Calculated properties

We ran r2SCAN+rVV10 on the (102) surface of Cd4TeSe2S (I-42m) (ending in Cd4TeSe2S over Cd4TeSe2S) and found that its tensile surface stress τ averaged over in-plane directions is 0.3 N/m.
When the (100) monoclinic MoY2O6 surface (terminated by O over O and Y) is calculated with DFT (r2SCAN), the tensile surface stress τ averaged over in-plane directions is -0.7 N/m.
We ran DFT (r2SCAN) on the (001) TbOCl surface (P4/nmm, no. 129) (terminated by Cl over Tb) (remark: 4f levels left out) and found that its tensile surface stress τ averaged over in-plane directions is 2.0 N/m.
We ran DFT (r2SCAN) on the (10-10) surface of GdPdSb (P63mc) (ending in half a plane of Gd over PdSb) and found that its tensile surface stress τ averaged over in-plane directions is -1.0 N/m.
When the (010) CuRh2La2Ge3 surface (Amm2, no. 38) (terminated by CuRh2La2Ge3 over CuRh2La2Ge3) is calculated with DFT (r2SCAN), the tensile surface stress τ averaged over in-plane directions is 1.1 N/m.
We ran r2SCAN+rVV10 on the (10-10) BiAg3Te3 surface (R-3, no. 148) (terminated by BiAg3Te3 over BiAg3Te3) and found that its tensile surface stress τ averaged over in-plane directions is 0.2 N/m.
We ran DFT (r2SCAN) on the (10-10) surface of Li2Pd (P6/mmm) (ending in Li over Pd) and found that its tensile surface stress τ averaged over in-plane directions is 1.3 N/m.
We ran DFT (r2SCAN) on the (10-10) NbNaS2 surface (P63/mmc, no. 194) (terminated by half a layer of NaNb over S) and found that its tensile surface stress τ averaged over in-plane directions is 0.5 N/m.
When the (10-10) UNd3O6Cl3 surface (P63/m, no. 176) (terminated by Cl over Nd) is calculated with DFT (r2SCAN) (remark: 4f levels left out), the tensile surface stress τ averaged over in-plane directions is 0.7 N/m.
When the (110) tetragonal Nb3Si surface (terminated by Nb over Nb, Nb and Si) is calculated with DFT (r2SCAN), the tensile surface stress τ averaged over in-plane directions is 0.5 N/m.
We ran DFT (r2SCAN) on the (10-10) InZnYb surface (P63/mmc, no. 194) (terminated by ZnIn over 2 Yb) and found that its tensile surface stress τ averaged over in-plane directions is 1.6 N/m.
We ran r2SCAN+rVV10 on the (010) PdBa8O2 surface (C2/m, no. 12) (terminated by 2 Ba over Ba4PdO2) and found that its tensile surface stress τ averaged over in-plane directions is 0.3 N/m.